Compound  Case  Method  Remark  Result
otherwise H-covered Si(001)-(2×1) with SB steps (rebonded)  reaction SiH2Cl2(g) → SiHCl2* + H* (dissociative adsorption) at the two atoms of the upper terrace's last dimer (bare Si and bare Si), cell cross-section 4.73 nm² parallel to the surface  transition-state theory on RPBE//r2SCAN+rVV10  r2SCAN+rVV10 missed its lab check on barriers  log10 of the number of barrier crossings per second per free site from the gas at 1 Torr, 400 °C -1.8; log10 of the number of barrier crossings per second per free site from the gas at 1 Torr, 600 °C -1.1; log10 of the number of barrier crossings per second per free site from the gas at 1 Torr, 800 °C -0.6; log10 of the number of barrier crossings per second per free site from the gas at 1 Torr, 1000 °C -0.2
Si0.5Ge0.5(100)-(2×1), with one Cl on each dimer atom  etch step (*Ge)(*Si)GeCl2 + HCl(g) → (*Si)GeCl3 + *GeH (HCl breaking the Ge-Ge back bond; once the site has reacted with 1 HCl), at the Ge that starts bonded to Cl at 2.17, Cl at 2.18, Si at 2.41 and Ge at 2.45 Å, whose 2.45 Å bond breaks, 1.22 nm² cell  transition-state theory on r2SCAN+rVV10  this method missed its lab check on barriers; includes the strain of a crowded layer; one random arrangement of the alloy  decadic logarithm of the barrier-crossing frequency per vacant site in s⁻¹ from the gas at 1 Torr and 25 °C -22.7; decadic logarithm of the barrier-crossing frequency per vacant site in s⁻¹ from the gas at 1 Torr and 250 °C -11.9; decadic logarithm of the barrier-crossing frequency per vacant site in s⁻¹ from the gas at 1 Torr and 600 °C -6.0; common logarithm of the rate coefficient in s⁻¹ for crossing the barrier from the adsorbed state at 25 °C -16.6; common logarithm of the rate coefficient in s⁻¹ for crossing the barrier from the adsorbed state at 250 °C -4.8
Ge(100)-(2×1):Cl with one Cl on each dimer atom  etch step (*Ge)GeCl3 + Cl(g) → *Ge• + GeCl4(g) (Cl• breaking the last Ge-Ge back bond; once the site has reacted with 2 Cl2), simulation cell with a 1.28 nm² cross-section parallel to the surface  transition-state theory on RPBE//r2SCAN+rVV10  r2SCAN+rVV10 missed its lab check on barriers; includes the strain of a crowded layer; semilocal DFT tends to lower or remove radicals' barriers; without the halogen atom's spin-orbit coupling  common logarithm of the reaction frequency per free site in s⁻¹ at 25 °C, gas supplied at 1 Torr -0.9; common logarithm of the reaction frequency per free site in s⁻¹ at 250 °C, gas supplied at 1 Torr 1.3; common logarithm of the reaction frequency per free site in s⁻¹ at 600 °C, gas supplied at 1 Torr 2.5
fluorinated (-111) surface of monoclinic HfO2 with 18.3 F atoms per nm²  ligand transfer F* + Hhfac → hfac* + HF, which hands hfac to a top Hf atom (originally bonded to 5 F and 3 O), simulation cell with a 1.31 nm² cross-section parallel to the surface  transition-state theory on RPBE//r2SCAN+rVV10  r2SCAN+rVV10 missed its lab check on barriers; the barrier may be largely the molecule's release from another site; the starting site has a lower form; the surface is metastable, as it has a lower form  common logarithm of the reaction frequency per free site in s⁻¹ at 150 °C, gas supplied at 1 Torr -25.8; common logarithm of the reaction frequency per free site in s⁻¹ at 250 °C, gas supplied at 1 Torr -21.1; common logarithm of the reaction frequency per free site in s⁻¹ at 350 °C, gas supplied at 1 Torr -17.9
amorphous SiO2 with a surface OH concentration of 4.1 per nm²  reaction O-H* + SiH3(NSi2H6) → O-SiH2(NSi2H6)* + H2 (first ligand exchange), cell cross-section 1.45 nm² parallel to the surface  transition-state theory on rev-vdW-DF2//r2SCAN+rVV10  r2SCAN+rVV10 missed its lab check on barriers; one patch of a glass that a learned potential made  log10 of the number of barrier crossings per second per free site from the gas at 1 Torr, 100 °C -10.2; log10 of the number of barrier crossings per second per free site from the gas at 1 Torr, 200 °C -8.2; log10 of the number of barrier crossings per second per free site from the gas at 1 Torr, 300 °C -6.9; log10 of the number of barrier crossings per second per free site from the gas at 1 Torr, 400 °C -6.0; log10 of the rate coefficient in s⁻¹ for crossing the barrier out of the adsorbed state at 100 °C -5.9; log10 of the rate coefficient in s⁻¹ for crossing the barrier out of the adsorbed state at 200 °C -2.2
SiC (4H polytype, (0001) surface, each top Si singly H-terminated)  etch step (*C)3SiH + H2O(g) → (*C)3Si(OH) + H2(g) (H2O replacing H), computational cell spanning 0.98 nm² in the surface plane  transition-state theory on RPBE//r2SCAN+rVV10  r2SCAN+rVV10 missed its lab check on barriers; on the hexagonally stacked one of this polytype's two terraces  decadic logarithm of the barrier-crossing frequency per vacant site in s⁻¹ from the gas at 1 Torr and 25 °C -31.2; decadic logarithm of the barrier-crossing frequency per vacant site in s⁻¹ from the gas at 1 Torr and 250 °C -16.9; decadic logarithm of the barrier-crossing frequency per vacant site in s⁻¹ from the gas at 1 Torr and 600 °C -9.1
β-Si3N4(0001) with OH and NH coverages of 6.0 and 6.0 nm⁻²  etch step (*N)SiF3 + HF(g) → *NH + SiF4(g) (HF breaking the last Si-N back bond; once the site has reacted with 2 HF), computational cell spanning 1.50 nm² in the surface plane  transition-state theory on RPBE//r2SCAN+rVV10  r2SCAN+rVV10 missed its lab check on barriers; a higher saddle may lie on the way; the reference surface relaxed to a lower form; the surface is metastable, as it has a lower form  decadic logarithm of the barrier-crossing frequency per vacant site in s⁻¹ from the gas at 1 Torr and 25 °C -12.8; decadic logarithm of the barrier-crossing frequency per vacant site in s⁻¹ from the gas at 1 Torr and 250 °C -6.5; decadic logarithm of the barrier-crossing frequency per vacant site in s⁻¹ from the gas at 1 Torr and 600 °C -3.2; common logarithm of the rate coefficient in s⁻¹ for crossing the barrier from the adsorbed state at 25 °C -8.0; common logarithm of the rate coefficient in s⁻¹ for crossing the barrier from the adsorbed state at 250 °C 0.5; common logarithm of the rate coefficient in s⁻¹ for crossing the barrier from the adsorbed state at 600 °C 5.0
bare monoclinic ZrO2(-111)  etch step CH3F(g) → CH3 (on 1 O) + F (on 1 Zr) (CH3F breaking its C-F bond), 1.33 nm² cell  transition-state theory on ωB97M-V//r2SCAN+rVV10  not checked against measurements  common logarithm of the reaction frequency per free site in s⁻¹ at 250 °C, gas supplied at 1 Torr -7.3; common logarithm of the reaction frequency per free site in s⁻¹ at 600 °C, gas supplied at 1 Torr -3.5; log10 of the unimolecular rate constant in s⁻¹ at 25 °C, adsorbed state to transition state -15.2; log10 of the unimolecular rate constant in s⁻¹ at 250 °C, adsorbed state to transition state -3.5; log10 of the unimolecular rate constant in s⁻¹ at 600 °C, adsorbed state to transition state 2.7
AlN(000-1) surface with hydrogen adatoms  reaction SiH4(g) + H* → SiH3* + H2(g) (exchange with a surface group; the molecule's H atom bonds to the surface group's H atom, and the rest of the molecule stays on the surface) at a surface N atom, H-covered to 0.75 monolayer, 1.00 nm² periodic surface cell  transition-state theory on r2SCAN+rVV10  not checked against measurements  log10 of the number of barrier crossings per second per free site from the gas at 1 Torr, 1100 °C 1.3; log10 of the number of barrier crossings per second per free site from the gas at 1 Torr, 1350 °C 1.6; log10 of the number of barrier crossings per second per free site from the gas at 1 Torr, 1600 °C 1.8
H-precovered GaN(0001), reaction site excepted  reaction Al(CH3)3(g) + NH2* → NH(Al(CH3)2)* + CH4(g) (exchange with a surface group; the two bonds swap partners) at a surface Ga atom, 0.75 ML H coverage, H on an adjacent Ga, 1.05 nm² surface cell  transition-state theory on RPBE//r2SCAN+rVV10  not checked against measurements; other bonds change too; the surface rearranged as it relaxed  log10 of the number of barrier crossings per second per free site from the gas at 1 Torr, 700 °C -4.5; log10 of the number of barrier crossings per second per free site from the gas at 1 Torr, 900 °C -3.8; log10 of the number of barrier crossings per second per free site from the gas at 1 Torr, 1100 °C -3.2